First-principles data

| Crystal | Symmetry | System | Functional | Remark | ⁹¹Zr Fermi contact term A_iso [MHz] |
|---|---|---|---|---|---|
| monoclinic zirconium(IV) oxide | - | Si dopant on a Zr site adjacent to a Ca dopant on a Zr site, charge -1, spin 1/2, about C1 symmetry, nucleus: Zr with 7 O at 2.07 to 2.26 Å, 2.26 Å from the atom with the most spin | PBEsol on HSE06 geometries | this charge is never the stable one; the isotropic part is numerically unsure by about 3 MHz; the isotropic part lacks core polarization | 9.21 |
| hafnium zirconate (HfZrO₄) | Pc, #7 | missing O atom adjacent to a W dopant on a Hf site, polar orthorhombic phase, Hf and Zr in alternate (001) planes, charge 0, spin 1, on the O site with 2 Hf and 2 Zr at a mean 2.19 Å, about C1 symmetry, nucleus: Zr with 6 O at 2.07 to 2.21 Å, 3.33 Å from the atom with the most spin | HSE06 hybrid DFT | hardly checked against measurements for such a metal; the isotropic part is numerically unsure by about 3 MHz; the isotropic part lacks core polarization | 14.6 |